compound	symmetry	system	theory	remark	result
Hf2Au	I4/mmm	r2SCAN structure	r²SCAN	-	G/A (ballistic) across (001) 0.276 ×10¹⁵ S/m²; G/A (ballistic) across (100) 0.361 ×10¹⁵ S/m²; G/A (ballistic) across (110) 0.381 ×10¹⁵ S/m²; G/A (ballistic) across (101) 0.355 ×10¹⁵ S/m²; G/A (ballistic) across (111) 0.378 ×10¹⁵ S/m²
(0001)-oriented β-Si3N4 covered by NH2 and NH species at respective areal densities of 6.0 and 6.0 per nm²	-	etch step (*N)2(*NH)GeF + HCl(g) → (*N)2GeClF···*NH2 (HCl adding across the Ge-N back bond (to *NH); Ge in place of the reacting Si atom), 1.50 nm² surface cell	transition-state theory on HSE06-D3(BJ)//r²SCAN+rVV10 with a ωB97M-V cluster correction	r2SCAN+rVV10 missed its lab check on barriers; a higher saddle may lie on the way; a proton is already shared or passed in the adsorbed state	log10 of the forward rate constant (s⁻¹) at 25 °C, starting from the adsorbed reactant -6.9; log10 of the forward rate constant (s⁻¹) at 250 °C, starting from the adsorbed reactant 1.7; log10 of the forward rate constant (s⁻¹) at 600 °C, starting from the adsorbed reactant 6.3
unsupported (010) nanosheet comprising 6 cationic layers of orthorhombic Pca21-HfO2	-	c as polar axis, both surfaces N-substituted, each with 1 × 2 N replacing 1 × 3 O per 26 Å²	PBEsol on r²SCAN+rVV10 geometries	not checked against measurements	specific surface energy (mean of both faces, relative to the crystal and free NH3 and H2O at 0 K) 4.7 J/m²; E_rel w.r.t. bulk monoclinic P21/c, NH3(g) and H2O(g) at 0 K 1353.1 meV per cation; parent-crystal ΔE vs. bulk monoclinic (P21/c) 60.0 meV per cation; ΔE per 3 O → 2 N substitution (vs. bare film, NH3 in, H2O out, negative if favorable) 4.612 eV; absolute vacuum-level difference between the two surfaces 0.00 eV
MeSH adsorbed on hydroxylated α-Al2O3(0001), with 15.3 bridging OH per nm²	-	adsorbed without dissociation, 0.73/nm²	HSE06-D3//r²SCAN+rVV10	not checked against measurements	adsorption energy (negative if bound) -0.54 eV
lone Ru adatom at an A step (square microfacet) of Ru(0001), with Zn at every third step-edge site	-	-	transition-state theory on PBEsol	the same calculation in r2SCAN+rVV10 missed its lab check on barriers; the adatom is metastable, as it's lower once it enters or rearranges the surface; the added element's arrangement is assumed	single-path hop rate of a step-attached adatom along the step foot at 25 °C 3.4e-17 s⁻¹; single-path hop rate of a step-attached adatom along the step foot at 100 °C 2.8e-11 s⁻¹; single-path hop rate of a step-attached adatom along the step foot at 250 °C 0.00016 s⁻¹; single-path hop rate of a step-attached adatom along the step foot at 400 °C 0.86 s⁻¹
freestanding Hf0.5Zr0.5O2 membrane with (-101) faces and 8 cation layers, derived from the monoclinic P21/c polymorph	-	alternating Hf and Zr planes, 3 H2O adsorbed per 35 Å² cell on each surface	PBEsol on r²SCAN+rVV10 geometries	not checked against measurements; sensitive to the arrangement of H	absolute vacuum-level difference between the two surfaces 0.00 eV
amorphous SiO2 with 4.1×10¹⁴ OH/cm²	-	tricarbonyl(cycloheptatriene)molybdenum adsorbed on a full inhibitor layer of (dimethylamino)trimethylsilane (bound by SiMe3(NMe2) + H* → SiC3H9* + C2H7N; 2.8 per nm²), less one molecule per cell,, 1.45 nm² supercell	optB88-vdW//r²SCAN+rVV10	not checked against measurements; one patch of a glass that a learned potential made; the slab has a lower form	molecular ΔE_ads (negative for binding) -1.00 eV
a-In–Ga–Zn–O with cation ratio In:Ga:Zn = 4:2:3	-	In atom (neighbours O at 2.04, 2.05, 2.07 and 2.08 Å; nearest metal Ga at 3.27 Å; 4.55 Å from the defect) at an O vacancy (charge +1; the missing O was bonded to 1 In, 1 Ga and 2 Zn; nearest metals Ga at 1.7 Å, Zn at 2.1 Å, Zn at 2.2 Å, In at 2.4 Å and Zn at 3.5 Å)	HSE06 on r²SCAN geometries	a learned potential made the glass; this form is never the stable one in HSE06	s-orbital spin population in the atom's PAW sphere 0.003 electrons; p component of the local spin magnetization in the PAW sphere 0.002 electrons; atomic d spin population ρ_d within the PAW radius 0.000 electrons
CuAu-type NbIr	-	relaxed using the r2SCAN functional	r²SCAN + spin-orbit coupling + Boltzmann transport with a constant mean free path	the same calculation in r2SCAN missed its lab check; the lattice has imaginary phonons at 295 K in one or more functionals	apparent carrier density 1/(e·abs(⟨R_H⟩)) at 295 K 7.76 ×10²² cm⁻³; Hall mobility μ_H at 295 K per nanometer of mean free path 1.33 cm² V⁻¹ s⁻¹
bare, distorted (100) surface of cubic TaN	-	C atom (bonded to H and 2 C, and to Ta of the surface; C-C 1.49 Å, C-surface Ta 2.32 Å) of intact adsorbed pyridine, surface coverage 0.65 nm⁻²	r²SCAN ΔSCF on r²SCAN+rVV10 geometries	not checked against measurements; the thin slab distorts; the surface is metastable, as it has a lower form; the slab is probably too thin, so it may be 0.4 eV off	core-level C 1s binding-energy shift (relative to C bonded to H and 2 C in gaseous pyridine, 1.39 and 1.39 Å from its heavy neighbours, after adding the adsorbate-free surface's work function) -3.45 eV; initial-state part of the C 1s shift (relative to C bonded to H and 2 C in gaseous pyridine, 1.39 and 1.39 Å from its heavy neighbours, after adding the adsorbate-free surface's work function) -0.89 eV; final-state (screening) part of the C 1s shift (relative to C bonded to H and 2 C in gaseous pyridine, 1.39 and 1.39 Å from its heavy neighbours, after adding the adsorbate-free surface's work function) -2.56 eV
gas-phase dissociative ionization e⁻ + IrCp(PMe3) → Ir(PMe3) + Cp⁺ + 2 e⁻	-	-	B2GP-PLYP-D3(BJ)//ωB97X-D3(BJ)	not checked against measurements	thermochemical threshold at 0 K 11.38 eV
an isolated pair of neutral Ga and Te atoms	-	lowest electronic state found, head-on collision, by centre-of-mass energy	scalar-relativistic ωB97M-V	not checked against measurements	minimum internuclear distance at a collision energy of 1 eV 1.872 Å; minimum internuclear distance at a collision energy of 3 eV 1.789 Å; minimum internuclear distance at a collision energy of 10 eV 1.617 Å; minimum internuclear distance at a collision energy of 30 eV 1.394 Å; minimum internuclear distance at a collision energy of 100 eV 1.121 Å; minimum internuclear distance at a collision energy of 300 eV 0.890 Å
the gas-phase dissociative electron attachment e⁻ + CH2FCH=CH2 → C2H3⁻ + CH2F	-	parent molecule: 3-fluoropropene	PBE0-D3(BJ)//ωB97X-D3(BJ)	not checked against measurements	thermochemical threshold at 0 K 3.70 eV
amorphous Ga2O3	-	O atom (bonded to 3 Ga at 1.84 to 2.01 Å) (the lower in coupling of 2 such), defect-free, quenched sample 3	HSE06 on r²SCAN geometries	such values missed their lab check; a learned potential made the glass	¹⁷O quadrupole coupling C_Q (eQV_zz/h) 5.21 MHz
N occupying the oxygen site in amorphous 4:1:1 In-Ga-Zn oxide	-	3-fold O site, pre-defect distances 1.85/1.87 Å to Ga and 2.13 Å to In	DD-PBE0	a learned potential made the glass; not checked against measurements, and a related check on crystals missed; a single hole may be bound too weakly; one site in one model	donor level (+/0) below E_c 1.40 eV; acceptor level (0/-) below E_c 0.58 eV; donor level (+/0) above E_v 1.46 eV; acceptor level (0/-) above E_v 2.28 eV
(110)-oriented TiO2/SiO2 superlattice in the rutile structure	-	1 and 1 cation planes in turn, stress-free, space group Pmm2	GGA-PBEsol	not checked against measurements	lowest Γ-point optical phonon frequency (24-atom cell, no LO-TO splitting) 90 cm-1; highest Γ-point optical phonon frequency (24-atom cell, without LO-TO splitting) 893 cm-1